Calculated properties

CoNiTe4 (P2_1/c)
functional: PET-OMat-S (machine-learned potential)
heat of formation: -0.18 eV/atom